Relaxed structures from a DFT study of Si at the Σ11 (332)[1-10] symmetric tilt grain boundary in fcc Al

They can include metastable forms and reference structures, such as a clean host or a free molecule. Learned potentials proposed many of the starting structures, and made any amorphous part.

A slab (204 Al and 1 Si atoms), relaxed in r2SCAN with the first 30 atoms held:
205
Lattice="8.4739 0 0 0 13.2488 0 0 0 41.64" pbc="T T F"
Al 0.709 12.989 18.956
Al 3.534 12.989 18.956
Al 6.359 12.989 18.956
Al 2.122 10.526 19.146
Al 4.946 10.526 19.146
Al 7.771 10.526 19.146
Al 0.709 8.009 19.577
Al 3.534 8.009 19.577
Al 6.359 8.009 19.577
Al 0.709 3.292 20.219
Al 3.534 3.292 20.219
Al 6.359 3.292 20.219
Al 2.122 5.7 20.193
Al 4.946 5.7 20.193
Al 7.771 5.7 20.193
Al 0.709 9.916 21.426
Al 3.534 9.916 21.426
Al 6.359 9.916 21.426
Al 2.122 12.325 21.452
Al 4.946 12.325 21.452
Al 7.771 12.325 21.452
Al 0.709 1.384 22.068
Al 3.534 1.384 22.068
Al 6.359 1.384 22.068
Al 2.122 3.902 22.499
Al 4.946 3.902 22.499
Al 7.771 3.902 22.499
Al 0.709 6.365 22.689
Al 3.534 6.365 22.689
Al 6.359 6.365 22.689
Al 2.155 3.143 6.396
Al 4.979 3.143 6.396
Al 7.805 3.142 6.396
Al 0.739 0.782 6.788
Al 3.563 0.782 6.787
Al 6.387 0.782 6.787
Al 2.144 11.676 7.182
Al 4.969 11.676 7.182
Al 7.794 11.676 7.183
Al 0.732 9.318 7.596
Al 3.556 9.318 7.596
Al 6.381 9.318 7.596
Al 2.147 6.955 8.008
Al 4.972 6.955 8.008
Al 7.797 6.955 8.007
Al 0.735 4.573 8.36
Al 3.559 4.573 8.361
Al 6.384 4.573 8.36
Al 2.142 2.102 8.92
Al 4.967 2.101 8.92
Al 7.792 2.103 8.92
Al 0.731 12.938 9.345
Al 3.555 12.938 9.343
Al 6.38 12.938 9.343
Al 2.139 10.535 9.756
Al 4.965 10.535 9.755
Al 7.79 10.535 9.756
Al 0.727 8.136 10.185
Al 3.551 8.137 10.186
Al 6.377 8.136 10.185
Al 2.14 5.722 10.576
Al 4.966 5.722 10.576
Al 7.791 5.722 10.575
Al 0.731 3.331 10.994
Al 3.556 3.331 10.994
Al 6.381 3.331 10.994
Al 2.145 0.908 11.481
Al 4.969 0.909 11.48
Al 7.794 0.908 11.481
Al 0.732 11.731 11.903
Al 3.557 11.732 11.903
Al 6.382 11.732 11.903
Al 2.139 9.327 12.331
Al 4.965 9.328 12.331
Al 7.789 9.327 12.331
Al 0.721 6.919 12.727
Al 3.546 6.92 12.727
Al 6.372 6.92 12.726
Al 2.132 4.514 13.149
Al 4.957 4.514 13.148
Al 7.782 4.513 13.149
Al 0.722 2.116 13.602
Al 3.547 2.116 13.603
Al 6.371 2.117 13.603
Al 2.135 12.949 14.027
Al 4.96 12.949 14.027
Al 7.784 12.949 14.026
Al 0.722 10.56 14.491
Al 3.546 10.56 14.49
Al 6.371 10.561 14.49
Al 2.131 8.135 14.886
Al 4.956 8.136 14.886
Al 7.781 8.136 14.886
Al 0.719 5.726 15.279
Al 3.543 5.726 15.279
Al 6.368 5.726 15.279
Al 2.128 3.314 15.731
Al 4.953 3.315 15.732
Al 7.778 3.314 15.732
Al 0.715 0.883 16.154
Al 3.539 0.885 16.155
Al 6.365 0.885 16.153
Al 2.129 11.775 16.662
Al 4.955 11.776 16.661
Al 7.779 11.775 16.662
Al 0.715 9.328 17.029
Al 3.539 9.327 17.028
Al 6.364 9.328 17.029
Al 2.125 6.914 17.439
Al 4.949 6.915 17.439
Al 7.774 6.915 17.439
Al 0.712 4.565 17.849
Al 3.536 4.565 17.846
Al 6.361 4.565 17.847
Al 2.124 2.053 18.243
Al 4.949 2.055 18.242
Al 7.774 2.054 18.242
Al 2.125 8.68 23.402
Al 4.948 8.676 23.399
Al 7.775 8.68 23.402
Al 0.707 11.191 23.8
Al 3.532 11.19 23.796
Al 6.358 11.19 23.799
Al 2.122 0.291 24.206
Al 4.947 0.291 24.206
Al 7.773 0.291 24.206
Al 0.714 2.707 24.618
Al 3.538 2.703 24.616
Al 6.365 2.703 24.616
Al 2.129 5.145 24.988
Al 4.953 5.146 24.987
Al 7.778 5.146 24.989
Al 0.714 7.505 25.489
Al 3.539 7.504 25.488
Al 6.364 7.504 25.491
Al 2.124 9.94 25.915
Al 4.95 9.937 25.911
Al 7.776 9.942 25.916
Al 0.715 12.356 26.365
Al 3.538 12.351 26.36
Al 6.366 12.352 26.362
Al 2.125 1.514 26.757
Al 4.952 1.512 26.761
Al 7.78 1.514 26.758
Al 0.718 3.933 27.166
Al 3.544 3.929 27.161
Al 6.37 3.926 27.162
Al 2.132 6.318 27.622
Al 4.957 6.318 27.623
Al 7.78 6.317 27.622
Al 0.719 8.732 28.034
Al 3.54 8.733 28.034
Al 6.372 8.734 28.036
Al 4.954 11.138 28.478
Al 2.126 11.151 28.489
Al 7.779 11.152 28.49
Al 0.718 0.3 28.939
Al 3.537 0.308 28.908
Al 6.37 0.306 28.909
Al 2.128 2.699 29.332
Al 4.958 2.697 29.331
Al 7.793 2.697 29.335
Al 3.548 5.094 29.748
Al 6.378 5.093 29.75
Al 0.725 5.099 29.767
Al 2.136 7.514 30.171
Al 4.964 7.518 30.161
Al 7.791 7.515 30.171
Al 0.726 9.928 30.588
Al 3.549 9.937 30.606
Al 6.374 9.94 30.609
Al 4.961 12.357 31.026
Al 2.143 12.365 31.077
Al 7.779 12.363 31.078
Al 0.724 1.471 31.539
Al 3.545 1.513 31.476
Al 6.376 1.513 31.478
Al 2.127 3.898 31.906
Al 4.958 3.91 31.9
Al 7.79 3.897 31.905
Al 0.722 6.335 32.334
Al 3.543 6.298 32.304
Al 6.374 6.297 32.305
Al 2.149 8.733 32.726
Al 4.958 8.702 32.693
Al 7.769 8.731 32.727
Al 0.725 11.11 33.104
Al 3.584 11.172 33.174
Al 6.335 11.17 33.172
Al 4.965 0.326 33.631
Al 2.164 0.283 33.781
Al 7.762 0.286 33.78
Al 0.728 2.699 34.077
Al 3.546 2.704 34.064
Al 6.38 2.704 34.067
Al 2.119 5.094 34.481
Al 4.962 5.071 34.465
Al 7.801 5.093 34.484
Al 3.546 7.434 34.86
Al 6.377 7.432 34.864
Al 0.727 7.562 34.898
Al 4.962 9.797 35.201
Al 2.195 9.921 35.239
Al 7.733 9.918 35.246
Si 0.725 12.047 35.452

A slab (203 Al and 1 Si atoms), relaxed in r2SCAN with the first 30 atoms held:
204
Lattice="8.4739 0 0 0 13.2488 0 0 0 41.64" pbc="T T F"
Al 0.709 12.989 18.956
Al 3.534 12.989 18.956
Al 6.359 12.989 18.956
Al 2.122 10.526 19.146
Al 4.946 10.526 19.146
Al 7.771 10.526 19.146
Al 0.709 8.009 19.577
Al 3.534 8.009 19.577
Al 6.359 8.009 19.577
Al 0.709 3.292 20.219
Al 3.534 3.292 20.219
Al 6.359 3.292 20.219
Al 2.122 5.7 20.193
Al 4.946 5.7 20.193
Al 7.771 5.7 20.193
Al 0.709 9.916 21.426
Al 3.534 9.916 21.426
Al 6.359 9.916 21.426
Al 2.122 12.325 21.452
Al 4.946 12.325 21.452
Al 7.771 12.325 21.452
Al 0.709 1.384 22.068
Al 3.534 1.384 22.068
Al 6.359 1.384 22.068
Al 2.122 3.902 22.499
Al 4.946 3.902 22.499
Al 7.771 3.902 22.499
Al 0.709 6.365 22.689
Al 3.534 6.365 22.689
Al 6.359 6.365 22.689
Al 2.15 3.143 6.397
Al 4.974 3.143 6.397
Al 7.799 3.143 6.398
Al 0.733 0.782 6.791
Al 3.558 0.782 6.79
Al 6.382 0.782 6.79
Al 2.14 11.677 7.185
Al 4.965 11.676 7.183
Al 7.789 11.677 7.184
Al 0.727 9.319 7.599
Al 3.552 9.318 7.598
Al 6.376 9.319 7.599
Al 2.142 6.956 8.011
Al 4.967 6.956 8.012
Al 7.792 6.955 8.011
Al 0.73 4.573 8.363
Al 3.555 4.573 8.363
Al 6.379 4.573 8.363
Al 2.138 2.104 8.921
Al 4.963 2.104 8.922
Al 7.787 2.104 8.922
Al 0.726 12.938 9.346
Al 3.551 12.938 9.345
Al 6.376 12.938 9.345
Al 2.136 10.535 9.757
Al 4.96 10.536 9.757
Al 7.785 10.536 9.758
Al 0.724 8.137 10.188
Al 3.548 8.137 10.188
Al 6.372 8.137 10.189
Al 2.137 5.723 10.578
Al 4.961 5.723 10.578
Al 7.786 5.722 10.578
Al 0.727 3.333 10.996
Al 3.551 3.333 10.996
Al 6.376 3.332 10.996
Al 2.141 0.91 11.482
Al 4.966 0.909 11.482
Al 7.79 0.91 11.482
Al 0.729 11.731 11.905
Al 3.554 11.732 11.904
Al 6.378 11.732 11.904
Al 2.135 9.328 12.332
Al 4.96 9.328 12.332
Al 7.785 9.329 12.332
Al 0.718 6.921 12.729
Al 3.542 6.92 12.729
Al 6.367 6.92 12.729
Al 2.129 4.515 13.152
Al 4.953 4.515 13.151
Al 7.778 4.514 13.151
Al 0.718 2.117 13.605
Al 3.543 2.118 13.604
Al 6.368 2.117 13.605
Al 2.132 12.95 14.028
Al 4.957 12.95 14.028
Al 7.781 12.95 14.027
Al 0.719 10.561 14.492
Al 3.544 10.561 14.491
Al 6.368 10.561 14.491
Al 2.128 8.137 14.886
Al 4.953 8.137 14.887
Al 7.778 8.137 14.887
Al 0.715 5.728 15.28
Al 3.54 5.728 15.28
Al 6.364 5.728 15.28
Al 2.125 3.315 15.734
Al 4.95 3.315 15.733
Al 7.775 3.315 15.734
Al 0.713 0.884 16.155
Al 3.537 0.884 16.155
Al 6.362 0.884 16.155
Al 2.127 11.775 16.662
Al 4.952 11.775 16.662
Al 7.777 11.775 16.662
Al 0.714 9.329 17.03
Al 3.538 9.329 17.029
Al 6.363 9.329 17.03
Al 2.123 6.916 17.439
Al 4.948 6.916 17.439
Al 7.773 6.916 17.439
Al 0.709 4.568 17.848
Al 3.533 4.567 17.847
Al 6.358 4.568 17.848
Al 2.123 2.055 18.244
Al 4.948 2.054 18.244
Al 7.772 2.054 18.244
Al 2.124 8.68 23.402
Al 4.948 8.679 23.4
Al 7.774 8.68 23.402
Al 0.71 11.191 23.797
Al 3.535 11.191 23.797
Al 6.36 11.192 23.797
Al 2.125 0.29 24.206
Al 4.95 0.291 24.206
Al 7.774 0.29 24.206
Al 0.716 2.703 24.615
Al 3.541 2.703 24.614
Al 6.365 2.702 24.615
Al 4.954 5.148 24.983
Al 7.779 5.149 24.983
Al 2.129 5.15 24.984
Al 0.714 7.507 25.491
Al 3.539 7.507 25.49
Al 6.364 7.507 25.487
Al 2.128 9.94 25.913
Al 4.952 9.939 25.912
Al 7.776 9.94 25.912
Al 6.367 12.35 26.367
Al 0.719 12.351 26.366
Al 3.543 12.351 26.365
Al 2.131 1.511 26.76
Al 4.957 1.509 26.758
Al 7.781 1.509 26.759
Al 0.721 3.934 27.154
Al 3.547 3.934 27.155
Al 6.372 3.932 27.152
Al 2.135 6.321 27.614
Al 4.961 6.321 27.612
Al 7.784 6.321 27.613
Al 0.721 8.74 28.038
Al 3.547 8.74 28.038
Al 6.371 8.738 28.039
Al 2.134 11.139 28.497
Al 4.956 11.138 28.495
Al 7.784 11.138 28.493
Al 0.725 0.295 28.918
Al 3.549 0.294 28.92
Al 6.373 0.292 28.919
Al 2.141 2.699 29.318
Al 4.966 2.7 29.312
Al 7.789 2.7 29.313
Al 0.733 5.102 29.738
Al 3.558 5.101 29.738
Al 6.382 5.106 29.738
Al 2.148 7.526 30.15
Al 4.969 7.526 30.155
Al 7.798 7.528 30.156
Al 6.383 9.952 30.638
Al 0.735 9.955 30.653
Al 3.555 9.955 30.653
Al 2.143 12.339 31.074
Al 4.967 12.345 31.073
Al 7.794 12.346 31.072
Al 0.731 1.509 31.457
Al 3.554 1.507 31.458
Al 6.379 1.513 31.461
Al 2.143 3.914 31.891
Al 4.965 3.906 31.885
Al 7.794 3.907 31.886
Al 0.737 6.318 32.301
Al 3.556 6.318 32.299
Al 6.383 6.305 32.29
Al 2.146 8.725 32.717
Al 4.98 8.72 32.702
Al 7.789 8.72 32.703
Al 0.736 11.192 33.302
Al 3.564 11.194 33.302
Al 6.388 11.194 33.278
Al 2.151 0.33 33.633
Al 4.974 0.331 33.64
Al 7.8 0.331 33.643
Al 0.74 2.697 34.048
Al 3.557 2.697 34.049
Al 6.385 2.696 34.047
Al 2.148 5.076 34.469
Al 4.972 5.052 34.459
Al 7.798 5.052 34.458
Al 3.572 7.426 34.849
Al 6.391 7.406 34.845
Al 0.74 7.427 34.855
Si 2.175 9.701 35.111
Al 4.988 9.762 35.22
Al 7.81 9.76 35.225

A slab (203 Al and 1 Si atoms), relaxed in r2SCAN with the first 30 atoms held:
204
Lattice="8.4739 0 0 0 13.2488 0 0 0 41.64" pbc="T T F"
Al 0.709 12.989 18.956
Al 3.534 12.989 18.956
Al 6.359 12.989 18.956
Al 2.122 10.526 19.146
Al 4.946 10.526 19.146
Al 7.771 10.526 19.146
Al 0.709 8.009 19.577
Al 3.534 8.009 19.577
Al 6.359 8.009 19.577
Al 0.709 3.292 20.219
Al 3.534 3.292 20.219
Al 6.359 3.292 20.219
Al 2.122 5.7 20.193
Al 4.946 5.7 20.193
Al 7.771 5.7 20.193
Al 0.709 9.916 21.426
Al 3.534 9.916 21.426
Al 6.359 9.916 21.426
Al 2.122 12.325 21.452
Al 4.946 12.325 21.452
Al 7.771 12.325 21.452
Al 0.709 1.384 22.068
Al 3.534 1.384 22.068
Al 6.359 1.384 22.068
Al 2.122 3.902 22.499
Al 4.946 3.902 22.499
Al 7.771 3.902 22.499
Al 0.709 6.365 22.689
Al 3.534 6.365 22.689
Al 6.359 6.365 22.689
Al 2.15 3.143 6.398
Al 4.976 3.142 6.397
Al 7.8 3.142 6.398
Al 0.734 0.782 6.79
Al 3.559 0.782 6.791
Al 6.383 0.782 6.79
Al 2.141 11.676 7.185
Al 4.966 11.676 7.184
Al 7.79 11.676 7.184
Al 0.728 9.318 7.599
Al 3.553 9.318 7.598
Al 6.377 9.318 7.598
Al 2.144 6.955 8.011
Al 4.968 6.955 8.01
Al 7.792 6.955 8.011
Al 0.731 4.573 8.363
Al 3.556 4.573 8.363
Al 6.38 4.573 8.363
Al 2.139 2.103 8.922
Al 4.964 2.103 8.922
Al 7.788 2.103 8.922
Al 0.727 12.938 9.346
Al 3.552 12.937 9.345
Al 6.376 12.938 9.345
Al 2.137 10.535 9.758
Al 4.962 10.535 9.758
Al 7.786 10.535 9.758
Al 0.724 8.136 10.188
Al 3.549 8.136 10.188
Al 6.373 8.136 10.188
Al 2.138 5.722 10.578
Al 4.962 5.722 10.578
Al 7.787 5.722 10.579
Al 0.728 3.332 10.996
Al 3.553 3.332 10.996
Al 6.377 3.332 10.996
Al 2.142 0.909 11.482
Al 4.967 0.909 11.482
Al 7.791 0.909 11.482
Al 0.73 11.731 11.905
Al 3.554 11.731 11.905
Al 6.379 11.731 11.905
Al 2.136 9.328 12.332
Al 4.961 9.327 12.332
Al 7.786 9.328 12.333
Al 0.719 6.92 12.729
Al 3.544 6.92 12.729
Al 6.368 6.92 12.728
Al 2.129 4.514 13.151
Al 4.954 4.514 13.151
Al 7.779 4.515 13.151
Al 0.719 2.117 13.605
Al 3.544 2.117 13.605
Al 6.369 2.117 13.605
Al 2.133 12.95 14.028
Al 4.958 12.95 14.028
Al 7.782 12.95 14.028
Al 0.72 10.561 14.491
Al 3.544 10.56 14.49
Al 6.369 10.561 14.49
Al 2.129 8.136 14.886
Al 4.954 8.136 14.887
Al 7.778 8.136 14.887
Al 0.716 5.727 15.281
Al 3.541 5.727 15.28
Al 6.365 5.727 15.28
Al 2.126 3.315 15.733
Al 4.951 3.315 15.733
Al 7.775 3.315 15.733
Al 0.713 0.884 16.155
Al 3.538 0.884 16.155
Al 6.363 0.884 16.155
Al 2.128 11.775 16.661
Al 4.952 11.775 16.662
Al 7.777 11.775 16.662
Al 0.714 9.329 17.029
Al 3.539 9.328 17.029
Al 6.363 9.329 17.03
Al 2.123 6.916 17.44
Al 4.948 6.916 17.439
Al 7.773 6.916 17.439
Al 0.708 4.568 17.848
Al 3.533 4.568 17.848
Al 6.358 4.568 17.848
Al 2.124 2.055 18.243
Al 4.948 2.055 18.244
Al 7.773 2.055 18.243
Al 2.124 8.679 23.401
Al 4.95 8.679 23.401
Al 7.773 8.678 23.4
Al 0.708 11.193 23.796
Al 3.535 11.192 23.797
Al 6.358 11.192 23.797
Al 2.125 0.291 24.207
Al 4.949 0.291 24.207
Al 7.773 0.291 24.206
Al 0.716 2.704 24.615
Al 3.539 2.704 24.615
Al 6.365 2.704 24.615
Al 2.128 5.151 24.983
Al 4.954 5.151 24.983
Al 7.779 5.151 24.982
Al 0.715 7.509 25.489
Al 3.54 7.509 25.489
Al 6.364 7.51 25.49
Al 2.127 9.942 25.912
Al 4.953 9.94 25.912
Al 7.776 9.941 25.912
Al 0.716 12.354 26.366
Al 3.54 12.353 26.367
Al 6.366 12.352 26.367
Al 2.128 1.513 26.758
Al 4.954 1.511 26.759
Al 7.778 1.512 26.758
Al 0.72 3.937 27.151
Al 3.547 3.936 27.152
Al 6.37 3.936 27.153
Al 2.134 6.325 27.613
Al 4.96 6.325 27.613
Al 7.783 6.325 27.613
Al 0.722 8.744 28.039
Al 3.545 8.742 28.04
Al 6.37 8.742 28.038
Al 2.132 11.138 28.496
Al 4.957 11.138 28.495
Al 7.78 11.139 28.496
Al 0.72 0.294 28.92
Al 3.546 0.293 28.919
Al 6.371 0.296 28.919
Al 2.139 2.702 29.309
Al 4.963 2.703 29.312
Al 7.789 2.704 29.313
Al 0.734 5.108 29.737
Al 3.554 5.109 29.736
Al 6.381 5.109 29.737
Al 2.142 7.534 30.155
Al 4.969 7.537 30.157
Al 7.792 7.537 30.157
Al 0.73 9.96 30.648
Al 3.555 9.959 30.649
Al 6.379 9.961 30.653
Al 2.142 12.345 31.07
Al 4.964 12.348 31.072
Al 7.791 12.348 31.076
Al 0.729 1.514 31.458
Al 3.553 1.511 31.457
Al 6.377 1.514 31.46
Al 2.142 3.91 31.882
Al 4.967 3.908 31.878
Al 7.79 3.909 31.877
Al 0.727 6.311 32.29
Al 3.56 6.314 32.291
Al 6.379 6.312 32.293
Al 2.142 8.724 32.716
Al 4.966 8.726 32.722
Al 7.795 8.726 32.721
Al 0.737 11.2 33.291
Al 3.557 11.197 33.292
Al 6.385 11.203 33.3
Al 2.146 0.341 33.643
Al 4.971 0.344 33.636
Al 7.797 0.342 33.635
Al 0.743 2.717 34.042
Al 3.545 2.714 34.044
Al 6.381 2.707 34.06
Si 2.146 5.069 34.333
Al 4.958 5.057 34.443
Al 7.804 5.057 34.443
Al 0.747 7.378 34.839
Al 3.557 7.381 34.84
Al 6.391 7.401 34.852
Al 4.978 9.753 35.242
Al 7.809 9.754 35.241
Al 2.157 9.732 35.253
